Computed values

We ran DFT (PBE) on Nb substituting for Ti (site 1 of 2) in TiSiC2 (P3m1) (1 in 8) (remark: doubtful) and found that its total magnetic moment per cell is 0.016 Bohr magnetons and its largest on-site spin moment is 0.001 Bohr magnetons.
We ran PBE+D3(BJ) on a neutral Se vacancy in Se (P3121) (27-atom cell) (remark: doubtful: the moment doesn't fit the electron count, so bands are partly filled on this k-mesh) and found that its total magnetic moment per cell is 0.522 Bohr magnetons and its largest on-site spin moment is 0.071 Bohr magnetons.
We ran AM05 on a neutral Cu interstitial in Hf3S4Se2 (P-3m1) (36-atom cell) (remark: doubtful) and found that its total magnetic moment per cell is 0.062 Bohr magnetons and its largest on-site spin moment is 0.007 Bohr magnetons.
We ran DFT (LDA) on a neutral Bi vacancy (site 1 of 3) in BiTe (P-3m1) (36-atom cell) (remark: doubtful) and found that its total magnetic moment per cell is 0.008 Bohr magnetons and its largest on-site spin moment is 0.002 Bohr magnetons.
When V substituting for Ti in HfTiS4 (P3m1) (1 in 4) is calculated with r2SCAN+D3(BJ), the total magnetic moment per cell is 1 Bohr magnetons and the largest on-site spin moment is 1.173 Bohr magnetons.
We ran rVV10 on nitrogen substituting for oxygen (site 4 of 4) in Y2TaNbO8 (No. 5) (on 1 of 16 sublattice sites) and found that its total magnetic moment per cell is 1 Bohr magnetons and its largest on-site spin moment is 0.478 Bohr magnetons.
When Au substituting for Co in HfCoNiSi2 (I-4m2) (20% Au) is calculated with DFT (PBEsol) (remark: doubtful), the total magnetic moment per cell is 2.186 Bohr magnetons.
We ran DFT (PBE) on a neutral Ga vacancy (site 1 of 2) in Ga3AlB2P6 (Cm) (36-atom cell) (remark: doubtful) and found that its total magnetic moment per cell is 0.219 Bohr magnetons and its largest on-site spin moment is 0.020 Bohr magnetons.
We ran PBE+D3(BJ) on a neutral Ga vacancy in In3GaSe4 (P3m1) (32-atom cell) (remark: doubtful: the moment doesn't fit the electron count, so bands are partly filled on this k-mesh) and found that its total magnetic moment per cell is 0.778 Bohr magnetons and its largest on-site spin moment is 0.066 Bohr magnetons.
We ran DFT (PBEsol) on a neutral O vacancy (site 7 of 8) in ZrTi3O8 (Cm) (36-atom cell) (remark: doubtful) and found that its total magnetic moment per cell is 0.248 Bohr magnetons and its largest on-site spin moment is 0.054 Bohr magnetons.
When a neutral missing zinc atom in K4ZnP2 (No. 166) (periodic cell with 28 atoms) is calculated with mBJ, the total magnetic moment per cell is 0.000 Bohr magnetons and the largest on-site spin moment is 0.000 Bohr magnetons.
We ran rSCAN on bromine substituting for sulfur (site 3 of 3) in Hf2ZrS3Se3 (No. 156) (on 1 of 12 sublattice sites) (remark: doubtful) and found that its total magnetic moment per cell is 0.393 Bohr magnetons and its largest on-site spin moment is 0.095 Bohr magnetons.
We ran DFT (PBE) on neutral antisite copper on the lithium sublattice (site 2 of 2) in Li2CuMoWO8 (No. 1) (periodic cell with 26 atoms) and found that its total magnetic moment per cell is 2 Bohr magnetons and its largest on-site spin moment is 0.455 Bohr magnetons.
We ran DFT (r2SCAN) on phosphorus substituting for oxygen (next to 2 Ta) in Ba2ScTaO6 (No. 38) (x_P = 16.7%) and found that its total magnetic moment per cell is 1 Bohr magnetons and its largest on-site spin moment is 0.352 Bohr magnetons.
We ran DFT (LDA) on tellurium substituting for iodine in SbSeI (No. 62) (on 1 of 8 sublattice sites) (remark: doubtful) and found that its total magnetic moment per cell is 0.422 Bohr magnetons and its largest on-site spin moment is 0.110 Bohr magnetons.
When a neutral missing yttrium atom (site 1 of 2) in Sc2Y3AlN6 (No. 10) (periodic cell with 24 atoms) is calculated with DFT (PBE) (remark: doubtful), the total magnetic moment per cell is 0.994 Bohr magnetons.
We ran DFT (PBEsol) on a neutral missing arsenic atom in InAlPAs (No. 9) (periodic cell with 32 atoms) (remark: doubtful) and found that its total magnetic moment per cell is 0.333 Bohr magnetons and its largest on-site spin moment is 0.030 Bohr magnetons.
We ran DFT (PBEsol) on C substituting for N (site 6 of 6) in YAlN2 (P3m1) (16.7% C) and found that its total magnetic moment per cell is 0.934 Bohr magnetons and its largest on-site spin moment is 0.300 Bohr magnetons.
We ran DFT (PBEsol) on tin substituting for bismuth (site 1 of 2) in Bi2FeAlO6 (No. 146) (on 1 of 8 sublattice sites) and found that its total magnetic moment per cell is 19 Bohr magnetons and its largest on-site spin moment is 3.920 Bohr magnetons.
When a neutral missing fluorine atom in Rb2SnF6 (No. 147) (periodic cell with 27 atoms) is calculated with DFT (PBE), the total magnetic moment per cell is 1 Bohr magnetons and the largest on-site spin moment is 0.259 Bohr magnetons.
When a substitutional boron dopant (site 1 of 2) in graphite (C) (No. 194) (on 1 of 36 sublattice sites) is calculated with rev-vdW-DF2 (remark: doubtful), the total magnetic moment per cell is 0.176 Bohr magnetons and the largest on-site spin moment is 0.011 Bohr magnetons.
We ran DFT (PBE) on a neutral Hg-on-Sb antisite in KHgSb (P63/mmc) (24-atom cell) (remark: doubtful: a missing or small moment may come from starting with too little spin, or none) and found that its total magnetic moment per cell is 0.000 Bohr magnetons and its largest on-site spin moment is 0.000 Bohr magnetons.
We ran DFT (PBE) on a neutral missing phosphorus atom (site 2 of 2) in Al5P2As3 (No. 160) (periodic cell with 40 atoms) (remark: doubtful: the moment doesn't fit the electron count, so bands are partly filled on this k-mesh) and found that its total magnetic moment per cell is 0.778 Bohr magnetons and its largest on-site spin moment is 0.194 Bohr magnetons.
We ran DFT (PBE) on a neutral missing aluminum atom in CdInAlO4 (No. 160) (periodic cell with 28 atoms) and found that its total magnetic moment per cell is 3 Bohr magnetons and its largest on-site spin moment is 0.319 Bohr magnetons.
We ran DFT (PBE) on a neutral missing rubidium atom in Rb4TiSe4 (No. 215) (periodic cell with 36 atoms) and found that its total magnetic moment per cell is 0.942 Bohr magnetons and its largest on-site spin moment is 0.259 Bohr magnetons.
We ran DFT (r2SCAN) on neutral antisite sulfur on the sodium sublattice (site 2 of 2) in β-NaS (periodic cell with 32 atoms) and found that its total magnetic moment per cell is 1 Bohr magnetons and its largest on-site spin moment is 0.215 Bohr magnetons.
When N substituting for O in SrCu2O2 (I41/amd) (25% N) is calculated with TPSS, the total magnetic moment per cell is 1 Bohr magnetons and the largest on-site spin moment is 0.271 Bohr magnetons.
We ran AM05 on carbon substituting for nitrogen in Li5NCl2 (No. 166) (on 1 of 4 sublattice sites) and found that its total magnetic moment per cell is 0.997 Bohr magnetons and its largest on-site spin moment is 0.329 Bohr magnetons.
When a neutral W vacancy (site 3 of 3) in W3MoO12 (P4) (32-atom cell) is calculated with DFT (PBE) (remark: doubtful), the total magnetic moment per cell is 1.994 Bohr magnetons.
When silicon substituting for aluminum (site 2 of 2) in InAl2As3 (No. 156) (on 1 of 8 sublattice sites) is calculated with hybrid DFT (HSE06) (remark: doubtful), the total magnetic moment per cell is 0.000 Bohr magnetons and the largest on-site spin moment is 0.000 Bohr magnetons.
We ran DFT (PBE) on nitrogen substituting for oxygen (3-fold site) in sodalite-type Ca4Al6O13 (x_N = 3.85%) and found that its total magnetic moment per cell is 1 Bohr magnetons and its largest on-site spin moment is 0.539 Bohr magnetons.
When a neutral missing hafnium atom (site 1 of 3) in Hf3ZrO8 (No. 1) (periodic cell with 36 atoms) is calculated with DFT (PBEsol) (remark: doubtful), the total magnetic moment per cell is 0.005 Bohr magnetons and the largest on-site spin moment is 0.002 Bohr magnetons.